First-principles data

At the PBEsol+DMFT level, W2MoS6 [P-6m2] shows a maximum long-time d-shell magnetic moment in the paramagnetic phase of 0.013 μB and a largest instantaneous d-shell magnetic moment of 1.724 μB.
According to r2SCAN, Cr2W5 [C2/m] ((010) biaxial strain, ε_∥ = +2.4%, ε_⊥ = 0) (remark: doubtful) has an energy difference ΔE with respect to the unstrained lattice of 35.82 meV per atom.
At the WC level, AgHF2 [P6_3/mmc] (+0.8% (0001) biaxial strain) (remark: doubtful) shows a direction-averaged hole mass m_h (harmonic mean) of 5.005 m_e.
At the SevenNet-l3i5 (machine-learned potential) level, SrLa2SnO6 [R3] (R3 configuration, 40% heteroatomic pairs) (remark: doubtful: a label or description may not fit the structure that was computed) shows an energy relative to the R3 ordering with 71% unlike pairs of 13.57 meV per atom.
At the PET-MAD-S 1.6 (machine-learned potential) level, Hf3Pd2Al3 [P-62m] shows a Hill shear modulus of 62.12 GPa, a polycrystalline Young's modulus (Hill) of 160.1 GPa, an elastic modulus C11 of 198.7 GPa, an elastic modulus C12 of 81.75 GPa, an elastic modulus C13 of 102.0 GPa and an elastic modulus C33 of 166.9 GPa.
At the HSE06 level, La3Mn2O7 [I4/mmm] (remark: doubtful: differences from other cells or methods may come from unequal k-meshes, smearings or other settings) shows a maximum site-projected spin moment of 3.875 μB.
At the BEEF-vdW level, FeCo4Ni8 [C2/m] (at 4 GPa) shows a magnetization M of 1.1 Bohr magnetons per atom.
According to GAM, Cu2FeGeSe4 [Pmn2_1] (remark: not the ground state; doubtful: the gap is so narrow that the bands may be crossed or inverted) has a computed band gap of 0.1 eV.
At the BEEF-vdW level, CrCoPt6 [P4mm] (remark: doubtful: it includes the strain energy of another functional's geometry) shows a formation enthalpy of -0.1 eV per atom.
According to rev-vdW-DF2, Sb2Ga2Se3Te3 [P2/m] (under +1.8% shear between [010] and [100]) has a computed band gap of 0.0 eV.
At the HSE06 level, Sn2SiGeO8 [I-4m2] shows a computed band gap of 3.7 eV.
At the r2SCAN+rVV10 level, TiNbCo2Cu [Ama2] shows a density of states within about 0.4 eV of the Fermi energy of 0.770 states/eV per atom.